Simulation summary

Formula & Space group & Case & Theory & Remark & Result \\
\hline
TiNb2Mo & Fm-3m, no. 225 & (110) surface, t_film = 9.1 Å & PET-OMAD-S (machine-learned potential) & - & surface formation energy 2.2 J m⁻² \\
Mg2AlGa3O8 & Cm, no. 8 & - & DFT (PBEsol) & - & εs 10 \\
PdCu2Sn4 & R-3m & (10-11) surface, 11.0 Å film & DFT-LDA & - & workfunction 4.3 eV \\
hcp Ru & P63/mmc & Gd substituting for Ru, 1 in 36 & r2SCAN meta-GGA & - & D(E) averaged from about 0.4 eV below to about 0.4 eV above EF 0.838 states/eV per atom; spin polarisation of the electronic states near the Fermi level -0.23 %; M_tot per cell 7.034 Bohr magnetons; maximum local spin moment 7.023 Bohr magnetons \\
Sc4SbP2S & Cmmm, no. 65 & - & vdW-DF3-opt2 & - & D(E) averaged from about 0.4 eV below to about 0.4 eV above EF 0.300 states/eV per atom; ΔE_mix vs. Cmmm Sc4Sb3S and Cmmm Sc4P3S 52.35 meV per atom \\
Hf2CoGe2 & P4/mbm, no. 127 & - & DFT-LDA & doubtful: it includes the strain energy of another functional's geometry & heat of formation -0.7 eV per atom \\
PtAg & P-3m1, no. 164 & (10-10) surface, t_film = 9.6 Å & EAM (force field) & doubtful: the cells may differ in a second way, such as a distortion that only some of them made, so their differences needn't come from the stated change & surface formation energy 1.5 J m⁻² \\
Fe3Ru5Co2Ni4 & Amm2 & - & r2SCAN meta-GGA & - & V/N 12 A^3/atom \\